{"formula": "zinc-blende aluminum arsenide", "case": "-1.5% uniaxial strain parallel to [111]", "xc": "GFN1-xTB (tight binding)", "energy relative to the unstrained cell [meV/atom]": 1.480, "uniaxial stress, positive in tension [GPa]": -1.430}
{"formula": "Ni3CoSi8", "sg": "Cmmm", "case": "+4.5% uniaxial strain parallel to [010]", "xc": "GFN1-xTB (tight binding)", "energy relative to the unstrained cell [meV/atom]": 0.757, "uniaxial stress, positive in tension [GPa]": 0.161}
{"formula": "GeSb2SeTe3", "case": "isolated sheet, uniaxial Δa/a0 = -1%, with a the shortest lattice vector", "xc": "DFT (LDA)", "energy relative to the unstrained cell [meV/atom]": 0.697, "uniaxial stress, positive in tension [N/m]": -1.043}
{"formula": "ordered Ga0.75In0.125Al0.125N", "sg": "P-42m", "case": "-0.5% isotropic strain within the (001) plane", "xc": "PET-OMAD-S (machine-learned potential)", "energy relative to the unstrained cell [meV/atom]": 0.411, "mean in-plane stress, positive in tension [GPa]": -1.157}
{"formula": "α-tin monoxide", "sg": "P4/nmm", "case": "+2.4% uniaxial strain parallel to [001]", "xc": "PBE+D3(BJ)", "energy relative to the unstrained cell [meV/atom]": 0.757, "uniaxial stress, positive in tension [GPa]": 0.836}
{"formula": "TaNbP2", "sg": "Pmm2", "case": "-1% biaxial strain in the (001) plane", "xc": "PET-OMAD-S (machine-learned potential)", "energy relative to the unstrained cell [meV/atom]": 3.427, "mean in-plane stress, positive in tension [GPa]": -3.506}
{"formula": "Pt2Mo-type Ni2V", "case": "+2% uniaxial strain parallel to [100]", "xc": "MEAM (force field)", "energy relative to the unstrained cell [meV/atom]": 2.865, "uniaxial stress, positive in tension [GPa]": 3.679}
{"formula": "ordered TiGe0.5Si1.5", "sg": "C2", "case": "under +1.5% shear between [100] and [010]", "xc": "SevenNet-0 (machine-learned potential)", "energy relative to the unstrained cell [meV/atom]": 0.533, "shear stress [GPa]": 0.778}
{"formula": "Ga2InSb3", "sg": "Imm2", "case": "-1% isotropic strain within the (001) plane", "xc": "PBE+D3(BJ)", "energy relative to the unstrained cell [meV/atom]": 1.406, "mean in-plane stress, positive in tension [GPa]": -0.724}
{"formula": "SnCuNi2", "sg": "Ama2", "case": "under biaxial strain of +1% in the (001) plane, other dimensions fixed", "xc": "MACE-MPA-0 (machine-learned potential)", "energy relative to the unstrained cell [meV/atom]": 2.609, "mean in-plane stress, positive in tension [GPa]": 3.043}
{"formula": "NaNCO", "sg": "R3m", "case": "+1.6% uniaxial strain parallel to [0001]", "xc": "PET-OMat-S (machine-learned potential)", "energy relative to the unstrained cell [meV/atom]": 0.889, "uniaxial stress, positive in tension [GPa]": 1.197}
{"formula": "zinc-blende gallium nitride", "case": "+2.4% isotropic strain within the (001) plane", "xc": "GFN1-xTB (tight binding)", "energy relative to the unstrained cell [meV/atom]": 6.719, "mean in-plane stress, positive in tension [GPa]": 3.416}
{"formula": "gamma-Ta2Ba4O9", "sg": "P63/m", "case": "+2.4% isotropic strain within the (0001) plane", "xc": "DFT (r2SCAN)", "energy relative to the unstrained cell [meV/atom]": 8.985, "mean in-plane stress, positive in tension [GPa]": 3.332}
{"formula": "MoSe2", "case": "sheet, +2% uniaxial strain in its plane, at right angles to a shortest lattice vector, other dimensions held", "xc": "Stillinger-Weber (force field)", "energy relative to the unstrained cell [meV/atom]": 4.213, "uniaxial stress, positive in tension [N/m]": 2.104}
{"formula": "FeRu", "sg": "P4/mmm", "case": "+1% uniaxial strain along [100], other dimensions held", "xc": "SevenNet-l3i5 (machine-learned potential)", "energy relative to the unstrained cell [meV/atom]": 1.616, "uniaxial stress, positive in tension [GPa]": 4.069}
{"formula": "alpha-quartz germanium dioxide", "sg": "P3221", "case": "uniaxial strain ∥ [1-100]: +1.5%, transverse dimensions constant", "xc": "WC", "energy relative to the unstrained cell [meV/atom]": 0.549, "uniaxial stress, positive in tension [GPa]": 0.843}